{"formula": "gas-phase OH⁺ formation via e⁻ + Be(OH)2 → Be(OH) + OH⁺ + 2e⁻", "xc": "r²SCAN-D4//ωB97X-D3(BJ)", "remark": "not checked against measurements", "thermochemical threshold energy at 0 K [eV]": 18.64}
{"formula": "a-InGaZnO4 obtained at a quenching rate of 3 K ps⁻¹", "case": "nearest metal to an H on metal at an O vacancy holding one H (charge +1)", "xc": "LAK ΔSCF on r²SCAN geometries", "remark": "not checked against measurements; a learned potential made the glass; most sites include a lasting rearrangement of the glass", "scatter (1σ) of the core-level Ga 2p binding-energy shift (over 9 sites where that is Ga) [eV]": 0.23}
{"formula": "clean (111) surface of Ir", "case": "reaction H2O → OH* + H* (dissociative adsorption), 1.02 nm² surface cell", "xc": "rev-vdW-DF2//r²SCAN+rVV10", "remark": "r2SCAN+rVV10 missed its lab check on barriers", "activation barrier (from the adsorbed state) [eV]": 0.83, "transition-state energy (relative to the separated reactants) [eV]": 0.35, "reverse barrier [eV]": 0.39}
{"formula": "clean m-HfO2(-111)", "case": "reaction Hf(OCH3)4* + 4 H* (on O) → Hf vacancy holding 4 H + Hf(OCH3)4(g) at a top Hf atom (originally bonded to 6 O), 1.31 nm² surface cell", "xc": "HSE06-D3(BJ)//r²SCAN+rVV10", "remark": "not checked against measurements; a state may be metastable", "desorption energy of the etch product [eV]": 4.74}
{"formula": "isolated system of two neutral tantalum atoms", "case": "collision: head-on, energy: CM frame, electronic state: lowest found", "xc": "scalar-relativistic PBE0", "remark": "not checked against measurements", "distance of closest approach (at 300 eV) [Å]": 0.969, "distance of closest approach (at 1000 eV) [Å]": 0.750, "distance of closest approach (at 3000 eV) [Å]": 0.573}
{"formula": "hydroxylated monoclinic ZrO2(-111), with 4.5 bridging OH per nm²", "case": "reaction O-[C3H9Si]* + MoO2Cl2 → O-MoO2Cl* + [C3H9Si]Cl at a full inhibitor layer of (dimethylamino)trimethylsilane (bound by SiMe3(NMe2) + H* → SiC3H9* + C2H7N; 3.0 per nm²), less one molecule per cell,, 1.33 nm² cell, gas at 10 Pa", "xc": "transition-state theory on r²SCAN+rVV10", "remark": "not checked against measurements; with estimated vibrations", "log10 of the net rate per site in s⁻¹, ignoring competing reactions (250 °C)": 0.1, "log10 of the net rate per site in s⁻¹, ignoring competing reactions (400 °C)": 2.4, "log10 of the net rate per site in s⁻¹, ignoring competing reactions (550 °C)": 1.8}
{"formula": "clean monoclinic HfO2(-111)", "case": "ordered monolayer of the thiol C18H38S (R-SH → RS* + H*, R = octadecyl, H* on a surface anion), areal density 4.58 nm⁻², 2-molecule supercell", "xc": "rev-vdW-DF2", "remark": "not checked against measurements; protons moved, so the layer isn't quite the equation's product", "reaction energy per molecule (from the uncoated surface and the gas, negative if favourable) [eV]": -2.58, "reaction energy per area (from the uncoated surface and the gas, negative if favourable) [eV/nm²]": -11.8}
{"formula": "BaPdSb2", "sg": "Cmcm", "case": "r2SCAN-relaxed structure, a < c < b", "xc": "HSE06", "remark": "without dispersion, so weakly bound layers or chains may lie too far apart", "mean Fermi velocity [×10⁵ m/s]": 8.05}
{"formula": "the aqueous cleavage of the Si-O bond of Si(OSiH3)2Cl-OSiH3 (a cluster model of SiO2) by OH⁻", "case": "3 further explicit waters, etchant at 1 mol/L, associative path", "xc": "B3LYP-D4/C-PCM", "remark": "this method missed its lab check", "Gibbs energy rise at 25 °C (between the two points that set ωB97M-V's barrier) [kJ/mol]": 68.6}
{"formula": "threefold-coordinated Si atom with one dangling bond and three O neighbours, near the interface between SiO2 and Si0.75Ge0.25(001) strained to the Si lattice", "case": "3.6 Å into the amorphous SiO2 from interface 2, total charge 0, reaction: Si-H + HCl → Si-Cl + H2", "xc": "HISS + transition-state theory with a kT/h prefactor", "remark": "one path at one site in one model; not checked against measurements", "log10 of the zero-point-corrected forward rate per second (at 125 °C)": -9.5, "log10 of the zero-point-corrected forward rate per second (at 400 °C)": -0.1, "log10 of the zero-point-corrected reverse rate per second (at 125 °C)": -15.4, "log10 of the zero-point-corrected reverse rate per second (at 400 °C)": -3.6}
{"formula": "non-crystalline In–Ga–Zn oxide with [In]:[Ga]:[Zn] = 2:1:1", "case": "O atom (neighbours Ga at 1.89 Å (which has 4 O), In at 2.14 Å (5 O), In at 2.15 Å (5 O); 2.33 Å from the defect) at an O vacancy holding one H (charge -1; as H on metal; the missing O was bonded to 1 In, 1 Ga and 1 Zn; nearest metals In at 2.2 Å, In at 2.6 Å, Ga at 3.3 Å, Zn at 3.6 Å and Ga at 3.8 Å)", "xc": "HSE06 on r²SCAN geometries", "remark": "such values missed their lab check; a learned potential made the glass; it may ionize in a larger cell; metals trap two of the electrons, and in HSE06 such forms are almost never as stable as charge +1; includes a lasting rearrangement of the glass", "quadrupole coupling C_Q of ¹⁷O [MHz]": 6.15, "field-gradient asymmetry η": 0.43}
{"formula": "low quartz (SiO2)", "case": "platinum interstitial defect (Pt_i), charge -1, spin 1/2, about C1 symmetry, nucleus: O with 2 Si at 1.60 to 1.86 Å and 1 Pt at 2.35 Å, 2.35 Å from the atom with the most spin", "xc": "r²SCAN on HSE06 geometries", "remark": "this charge is never the stable one; in a test radical the isotropic part was over 25% off the all-electron value", "isotropic ¹⁷O hyperfine coupling a [MHz]": -110, "axial ¹⁷O hyperfine coupling b (A∥ = a + 2b) [MHz]": -32.5}